low-density a-InGaZnO₄ (ρ = 5.24 g/cm³), In atom (bonded to 6 O; 3.03 Å from the defect) at interstitial H (charge -1; as a hydroxyl; nearest metals Ga at 2.4 Å, Zn at 2.5 Å, Ga at 2.6 Å, Zn at 2.6 Å and Zn at 3.0 Å)
functional: r2SCAN
remark: such values missed their lab check, which had only other elements; a learned potential made the glass; metals trap two of the electrons, and in HSE06 such forms are almost never as stable as charge +1; includes a lasting rearrangement of the glass; the sign means little, as η is near 1
¹¹⁵In nuclear quadrupole coupling constant (C_Q): -108 MHz
EFG asymmetry parameter η: 0.95